Simulation summary

formula & space group & system & measured & theory & remark & result \\
\hline
ScInGaN3 & P3m1 & -0.8% biaxial strain in the (10-10) plane & - & SCAN & - & elastic strain energy 2.083 meV atom⁻¹; ⟨σ_∥⟩ (tension positive) -3.228 GPa \\
PbCdTe2 & R-3m & (0001) plane strained biaxially by +1.5%, remaining dimensions unchanged & - & r²SCAN+rVV10 & doubtful & electronic density of states near the Fermi level (within about 0.2 eV) 0.042 states/eV per atom \\
YFe3 & R-3m & -0.75% uniaxial strain along [0001] & unstrained YFe3 (PuNi3 type, R-3m): a = 5.133, c = 24.6 Å & DFT (r2SCAN) & - & lattice parameter a 5.203 Å; unit cell dimension c 24.18 Å; ρ_calc 6.762 g/cc; mean NN distance 2.596 Å; smallest first-neighbour distance of yttrium 3.002 Å; longest Y bond length in the first coordination shell 3.439 Å \\
MoSeTe & P63mc & - & - & DFT-PBE & - & harmonic average of the effective mass of holes over crystal directions 0.964 mₑ \\
Ag & I4/mmm & - & - & DFT-PBE & - & electronic density of states near the Fermi level (within about 0.2 eV) 0.281 states/eV per atom; Fermi velocity averaged over the Fermi surface 13.93 10⁵ m/s \\
YTi2Sn2Sb & P4mm & at a pressure of 2 GPa & - & DFT (LDA) & - & electronic density of states near the Fermi level (within about 0.2 eV) 0.912 states/eV per atom \\
AgCu2Al & Imm2 & -2.4% uniaxial strain parallel to [001] & - & DFT-PBEsol & doubtful & elastic strain energy 1.858 meV atom⁻¹ \\
La2FeVS6 & Fm-3m & - & - & MACE-MPA-0 (machine-learned potential) & - & heat of formation -1.14 eV/atom \\
ordered W1.5Mo0.5IrCu & Pm & ε_biax = +1.5% in the (010) plane & - & DFT-PBEsol & - & electronic density of states near the Fermi level (within about 0.2 eV) 0.732 states/eV per atom; elastic strain energy 10.46 meV atom⁻¹; ⟨σ_∥⟩ (tension positive) 7.762 GPa \\
zinc-blende ZnS & F-43m & -0.5% uniaxial strain along [110] & unstrained ZnS (sphalerite, F-43m): refractive index 2.35 (at 589 nm); unstrained ZnS (zincblende, F-43m): electronic permittivity 5.14 & DFT-PBE & - & lowest zone-centre optic mode frequency (negative when imaginary) 261.3 cm⁻¹; mean clamped-ion dielectric constant 5.921; long-wavelength refractive index n_∞ averaged over polarisation directions 2.433 \\
MoRu3 & P-6m2 & -1.5% uniaxial strain along [11-20] & - & PET-OMat-S (machine-learned potential) & - & elastic strain energy 3.242 meV atom⁻¹; axial stress under uniaxial loading (tensile positive) -5.185 GPa \\
Nb2IrNiSi2 & R-3m & - & - & TPSS & - & electronic density of states near the Fermi level (within about 0.2 eV) 0.415 states/eV per atom \\
ordered W0.5Mo0.5Se2 & - & 2D sheet, isotropic in-plane strain of +4% & - & GFN1-xTB (tight binding) & - & calculated band gap 1.08 eV \\
BaSr2Ti3O9 & P4/mmm & - & - & DFT (LDA) & - & CBM effective mass 0.53 mₑ \\
In3Ga2AlP6 & Cm & - & - & DFT-PBEsol & - & V/N 22.7 Å3/atom \\
NaCrO2 & C2/m & +3% biaxial strain in the (001) plane & - & revPBE & - & net magnetization 0.00 μ_B/atom \\